Simulation summary

Task: estimate the transition-state theory on HSE06-D3(BJ)//r2SCAN+rVV10 result for the reaction Ge-H* + PH3 → Ge-PH2* + H2 on Si0.5Ge0.5(100)-(2×1):H (1 H per dimer atom) (1.22 nm² cell, gas at 10 Pa) (remark: r2SCAN+rVV10 missed its lab check on sticking probabilities; one random arrangement of the alloy; with estimated vibrations).
Answer: log10 of net reaction events per site per second at 150 °C, disregarding competing reactions -20.9, log10 of net reaction events per site per second at 250 °C, disregarding competing reactions -16.7, log10 of net reaction events per site per second at 350 °C, disregarding competing reactions -13.8 and log10 of net reaction events per site per second at 450 °C, disregarding competing reactions -11.7

Task: estimate the DFT-PBEsol result for Ca2SnGe2 in P4/mbm, no. 127 (r2SCAN structure).
Answer: ⟨v_F⟩ 6.62 ×10⁵ m/s

Task: estimate the rev-vdW-DF2 result for TiNCl3* → TiNCl2* + Cl* on N/Ti-terminated TiN(100) (remark: this method puts whole depositions too far uphill).
Answer: Δ_rE for separately adsorbed species 0.31 eV

Q: What does r2SCAN molecular dynamics give for a recoil event initiated on the arsenic sublattice of GaAs in F-43m, no. 216 (bonded to 4 Ga, 144-atom cell at 0 K, kicked about 3° off [110], 33° from pointing at a bonded neighbour, on a line that passes 0.2 Å from the As atom 4.0 Å ahead, one trajectory after a recoil of 27.1 eV)?
A: The potential energy increase ΔU with respect to the ideal lattice after 5.37 fs is 1.25 eV, the potential energy increase ΔU with respect to the ideal lattice after 8.15 fs is 2.98 eV, the potential energy increase ΔU with respect to the ideal lattice after 12.56 fs is 6.61 eV, the potential energy increase ΔU with respect to the ideal lattice after 19.21 fs is 7.49 eV, the potential energy increase ΔU with respect to the ideal lattice after 26.37 fs is 6.06 eV and the potential energy increase ΔU with respect to the ideal lattice after 40.45 fs is 11.44 eV.

Task: estimate the transition-state theory on optB88-vdW//r2SCAN+rVV10 result for the reaction HfCp(NMe2)3 → C11H22HfN3* + H* (by C-H scission; HfCp(NMe2)3 = (cyclopentadienyl)tris(dimethylamido)hafnium) at a full inhibitor layer of butyl(dimethylamino)dimethylsilane (bound by SiMe2(nBu)(NMe2) → SiC8H20N* + ½ H2; 1.3 per nm²), less one molecule per cell, on bare Cu(111) (1.48 nm² cell, gas at 10 Pa) (remark: not checked against measurements; with estimated vibrations).
Answer: Arrhenius activation energy E_a with the adsorbed state as initial state, T = 250 °C 0.60 eV, common logarithm of the forward reaction rate coefficient (per second, from the adsorbed state) at 250 °C 7.0, decadic logarithm of the reverse reaction rate constant, k in s⁻¹, at 250 °C 11.4 and lg of the reactive collision probability at the surface at 250 °C -0.2

Task: estimate the rev-vdW-DF2 result for CoCl on the Co/Si-terminated (110) surface of CoSi2.
Answer: net charge of the adsorbed species by Bader analysis -0.59 e, ΔΦ (after minus before adsorption) at one adsorbate per 1.21 nm² 0.05 eV and largest harmonic frequency of the adsorbed species 245 cm-1

Q: What does r2SCAN+rVV10 give for perovskite-type SrTiO3 in which barium replaces 3 of the strontium atoms in 4 formula units (lowest arrangement found, (111) film at +2% biaxial strain, space group Pm) (remark: not checked against measurements; for one orientation of the dopants)?
A: The average length of the bonds to barium is 2.846 Å, the minimum first-shell bond length R_min of Ba is 2.748 Å, the effective coordination number of Ba is 11.8, the maximum atomic displacement of Ba relative to its ideal position is 0.13 Å, the average length of the bonds to strontium is 2.800 Å and the minimum first-shell bond length R_min of Sr is 2.659 Å.

Q: What does PBE0-D3(BJ)//ωB97X-D3(BJ) give for the gas-phase dissociative electron attachment e⁻ + C2F3Cl → CF2CCl + F⁻ (parent molecule: chlorotrifluoroethylene) (remark: not checked against measurements)?
A: The minimum energy thermochemically required for the reaction at 0 K is 1.73 eV.

Q: What does PBEsol on r2SCAN+rVV10 geometries give for tetragonal PbTiO3 with Bi replacing Pb at the 180° domain wall on (100) (with a and b clamped to SrTiO3, charge +1, defect at (0, 0, 0) of the non-polar parent's cell, one defect per 65 Å² of wall, wall moving held flat) (remark: not checked against measurements; uncorrected for its images' field, which can attract the wall)?
A: The easier-direction activation barrier for a domain-wall step across the defect is 0.204 eV and the activation energy for the domain wall to step through the defect (harder direction) is 0.454 eV.

Q: What does PBEsol (partly with r2SCAN force constants) + T-matrix and Boltzmann transport give for Ca_In in ZnInGaO4 in R3m, no. 160 (ordered model, charge -1, no free-carrier scattering, 1e20 defects/cm³, averaged over directions) (remark: the same calculation in r2SCAN missed its lab check on dopants that give free carriers; the defect's scattering is probably a little low; the real, disordered material conducts heat much less well)?
A: The lattice thermal conductivity κ_L at room temperature including only the force-constant perturbation of the defect is 21.8 W/(m K).

Q: What does LAK on r2SCAN geometries give for an O atom (bonded to 2 In and 1 Zn; 3.92 Å from the defect) at interstitial H (charge +1; as a hydroxyl; nearest metals Zn at 2.3 Å, Zn at 2.4 Å, Zn at 2.5 Å, Zn at 2.6 Å and In at 2.7 Å) in amorphous In-Ga-Zn oxide (In:Ga:Zn = 1:1:4) (remark: such values missed their lab check; a learned potential made the glass)?
A: The C_Q (e²qQ/h) of ¹⁷O is 5.51 MHz.

Q: What does DFT-HSE06 give for P adsorbed on free-standing single-layer 2H-WS2 (remark: the same atoms are lower as another defect; such values missed their lab check)?
A: The E(+1/0) - E_VBM is 0.48 eV, the E_CBM - E(+1/0) is 1.88 eV, the ε(+1/0) − E_vac is -5.63 eV, the E(0/-1) - E_VBM is 2.08 eV, the E_CBM - E(0/-1) is 0.29 eV and the ε(0/-1) − E_vac is -4.04 eV.

Task: estimate the r2SCAN-D4//ωB97X-D3(BJ) result for the gas-phase ligand exchange Ir(acac)(CO)2 + Si2H6 → IrH(CO)2 + CH3C(O)CHC(CH3)OSiH2SiH3 (acac: acetylacetonate) (remark: not checked against measurements).
Answer: singlet TS enthalpy at 298 K with respect to the isolated reactants (step 1 of 2) 63.8 kJ/mol

Q: What does optB88-vdW//rev-vdW-DF2 give for the decomposition of surface-bound cyclopentadienyl into an adsorbed CCHCHCHCH ring and one hydrogen adatom on the silicon-terminated (10-12) face of TaSi2 (remark: the same calculation in rev-vdW-DF2 missed its lab check)?
A: The E_a from the adsorbed reactant is 0.98 eV.

Task: estimate the rev-vdW-DF2 result for the splitting of surface-bound CH2C(CH)N into surface-bound CH2CCH and one nitrogen adatom on the nickel/silicon-terminated (010) face of NiSi (b the shortest axis, c the longest) (remark: this method missed its lab check).
Answer: E_a from the adsorbed reactant 1.38 eV

Task: estimate the PBE0-D3(BJ)//ωB97X-D3(BJ) result for gaseous VO(NH2) (name: amidooxovanadium) (remark: the singlet is spin-contaminated, so the true gap is probably about twice this).
Answer: S–T gap E_singlet − E_triplet (without ZPVE) 0.33 eV

Task: estimate the HSE06 on r2SCAN geometries result for a Ga atom (bonded to 5 O at 1.84 to 2.08 Å) (the lower in coupling of 2 such) in amorphous In-Ga-Zn oxide (In:Ga:Zn = 1:3:2) (defect-free, quenched sample 3) (remark: such values missed their lab check; a learned potential made the glass; the sign means little, as η is near 1).
Answer: quadrupole interaction constant C_Q of the ⁷¹Ga nucleus -12.0 MHz

Q: What does r2SCAN + T-matrix and Boltzmann transport give for As on Zn's site in wurtzite ZnO in P63mc (charge +1, no free-carrier scattering, averaged over directions) (remark: this method missed its lab check on dopants that give free carriers; the defect's scattering is probably a little low)?
A: The κ_lat(300 K) at a defect concentration of 1×10¹⁷ cm⁻³ is 48.0 W/(m K), the phonon thermal conductivity at room temperature and a defect density of 1 × 10¹⁸ cm⁻³ is 47.3 W/(m K), the phonon contribution to the thermal conductivity at room temperature with 1 × 10¹⁹ defects per cm³ is 42.2 W/(m K), the phonon thermal conductivity at room temperature and a defect density of 1 × 10²⁰ cm⁻³ is 24.6 W/(m K) and the κ_L at room temperature with 1 × 10²¹ defects/cm³ is 8.12 W/(m K).

Q: What does r2SCAN+rVV10//rev-vdW-DF2 give for the surface reaction CH3CH(CH2)CH3_ads → CH3C(CH2)CH3_ads + H_ads on CoAl(110), Al/Co termination (remark: not checked against measurements; the slab's lower magnetic state isn't used)?
A: The Δ_rE for separately adsorbed species is -0.73 eV.

Task: estimate the DFT-r2SCAN result for incorporated water (one molecule, as H2O or two hydroxyls) in amorphous In-Ga-Zn-O with [In]:[Ga]:[Zn] = 1:4:1 (at a site beside a void where it rests at charge 0 as a whole molecule, with O bonded to In at 2.24 Å) (remark: a learned potential made the glass; not checked against measurements, and a related check on crystals missed; one site in one model).
Answer: energy of two hydroxyls relative to the intact molecule 0.04 eV

Task: estimate the r2SCAN+rVV10 result for a pseudomorphic Ni film on Ag(100).
Answer: biaxial misfit strain relative to the film's own fcc (100) plane (tensile positive) 17.6 % and pseudomorphic biaxial strain against a bcc (100) layer at unchanged atomic volume (positive if stretched) 4.8 %

Task: estimate the binary-encounter-Bethe (BEB) theory on Hartree-Fock orbitals with an ωB97M-V threshold result for gaseous In(allyl)3 (name: tris(allyl)indium) (remark: not checked against measurements).
Answer: maximum total EI cross section 26.8 Å² and E(σ_max) for electron-impact ionization 72 eV

Q: What does HSE06//r2SCAN+rVV10 give for the reaction 1/2 H2(g) → H(surface) on H-terminated Si(111) (one H per top Si atom) with 10.4 H per nm² additionally adsorbed (1.15 nm² cell) (remark: r2SCAN+rVV10 missed its lab check on metals; a rebuilt layer, which a real surface needn't reach)?
A: The mean reaction energy between zero coverage and this coverage is 0.07 eV and the average ΔE of reaction over the coverage range from 6.9 per nm² to the present coverage is -0.07 eV.

Q: What does r2SCAN ΔSCF on r2SCAN+rVV10 geometries give for a surface Al atom (bonded to 4 O, and to O of the adsorbate; 1.2 Å below the adsorbate-free surface's top heavy atom) beside adsorbed atomic O on amorphous Al2O3 with 7.2 OH groups/nm² (coverage 0.90 per nm²) (remark: one small patch, and a learned potential made the glass; the surface is metastable, as it has a lower form; at best metastable, as a reacted form is lower; a bond of the surface opens)?
A: The ΔE_B(Al 2p3/2) relative to the substrate line is -0.11 eV, the Al 2p3/2 initial-state shift vs. the substrate line is -0.45 eV and the final-state term of ΔE_B(Al 2p3/2) relative to the substrate peak is 0.34 eV.

Q: What does r2SCAN+rVV10 give for polar orthorhombic Hf0.5Zr0.5O2 (space group 29) with cation-site La at 6.25% and compensating O vacancies on 1.56% of the O sublattice (stress-free, one quasi-random Hf15Zr15La2O63 cell)?
A: The volumetric mass density is 8.097 g cm⁻³ and the effective frequency of the polar lattice vibrations is 296 cm-1.

Task: estimate the rev-vdW-DF2 result for the reaction CH3C(CH2)N* → CH3C(CH)N* + H* on Mo(321) (remark: this method missed its lab check).
Answer: E_a from the adsorbed reactant 0.48 eV

Task: estimate the r2SCAN on HSE06 geometries result for Mg on Si's site next to a vacancy of N in beta-Si3N4 in P63/m (charge -2, spin 1/2, on the N site with 3 Si at a mean 1.73 Å, about Cs symmetry, nucleus: N with 3 Si at 1.72 to 1.78 Å, 1.78 Å from the atom with the most spin).
Answer: e²Qq/h (¹⁴N) -2.29 MHz and ∫(ρ↑ − ρ↓) dV over the atom's Voronoi cell 0.009 electrons

Q: What does r2SCAN-D4//ωB97X-D3(BJ) give for H atom loss from gaseous IrH(PF3)4 to form Ir(PF3)4 (remark: not checked against measurements)?
A: The BDE(0 K) is 3.46 eV.

Task: estimate the r2SCAN+rVV10 result for a top Cu atom (originally bonded to 4 Cl) carrying 1 CO on CuCl2 surface with (001) orientation (1.67 nm² cell) (remark: a lower magnetic state may exist; an electron also moves, which the equation doesn't show; its electronic state is in doubt).
Answer: Bader atomic charge of Cu 0.82 e, total Bader charge on the ligands -0.03 e, outward displacement of the Cu atom 2.17 Å, d_min(Cu–surface) 2.27 Å and number of remaining Cu–surface bonds 3

Q: What does transition-state theory with Eckart tunneling on PBE0-D3(BJ)//ωB97X-D3(BJ) give for the vapor-phase conversion of MoCl5 and Zn(C2H5)2 into Mo(C2H5)Cl4 and Zn(C2H5)Cl by exchange of ligands (remark: not checked against measurements; overstated, as the saddle lies below the reactants)?
A: The log₁₀ of the rate coefficient in cm³ molecule⁻¹ s⁻¹ at 100 °C in the high-pressure limit is -13.3, the log₁₀ of the rate coefficient in cm³ molecule⁻¹ s⁻¹ at 200 °C in the high-pressure limit is -14.0, the log₁₀ of the rate coefficient in cm³ molecule⁻¹ s⁻¹ at 300 °C in the high-pressure limit is -14.3 and the log₁₀ of the rate coefficient in cm³ molecule⁻¹ s⁻¹ at 400 °C in the high-pressure limit is -14.6.

Q: What does PBEsol ΔSCF on r2SCAN+rVV10 geometries give for an Al atom (in C2H6Al; bonded to 2 C, and to O of the surface) of reacted AlMe3 (split into C2H6Al (on O) and CH3 (on Si)) on amorphous SiO2 with 4.1 Si-CH3 per nm² (coverage 0.69 per nm²) (remark: not checked against measurements; one small patch, and a learned potential made the glass; other products may be lower)?
A: The Al 2p3/2 binding energy shift relative to Al bonded to 3 C in gas-phase trimethylaluminum is -0.20 eV.

Task: estimate the DFT-r2SCAN result for a Ga atom (neighbours O at 1.89, 1.89, 1.90, 1.93 and 1.95 Å; nearest metal Ga at 2.84 Å; 5.24 Å from the defect) at interstitial H (charge 0; as a hydroxyl; nearest metals Ga at 2.1 Å, Ga at 2.5 Å, Ga at 2.6 Å, Ga at 3.0 Å and Ga at 3.0 Å) in Ga2O3 in the amorphous state (remark: not checked against measurements; a learned potential made the glass; it may ionize in a larger cell; this method's Ga and In couplings were 30 to 70% too small in two measured radicals; the isotropic part lacks core polarization; this form is never the stable one in HSE06).
Answer: a_iso for ⁶⁹Ga 90.6 MHz, ⁶⁹Ga hyperfine tensor principal component with the smallest absolute value 89.4 MHz, intermediate-magnitude ⁶⁹Ga A-tensor principal component 89.5 MHz and ⁶⁹Ga hyperfine tensor eigenvalue of greatest magnitude 92.8 MHz